low-density a-InGaZnO4 model with ρ = 5.24 g·cm⁻³, O atom (neighbours Ga at 1.80 Å (which has 3 O), Zn at 1.97 Å (4 O), Zn at 2.00 Å (4 O); 2.63 Å from the defect) at an O vacancy (charge +1; the missing O was bonded to 2 Ga and 1 Zn; nearest metals Ga at 1.8 Å, Ga at 1.8 Å, Zn at 2.2 Å, Ga at 3.2 Å and In at 3.4 Å)
functional: HSE06 on r²SCAN geometries
remark: not checked against measurements; a learned potential made the glass; this form is never the stable one in HSE06
¹⁷O isotropic hfcc: -47.1 MHz
principal value of A(¹⁷O) with the smallest magnitude: -35.8 MHz
principal ¹⁷O HFCC (middle in magnitude): -36.3 MHz
principal value of A(¹⁷O) with the largest magnitude: -69.2 MHz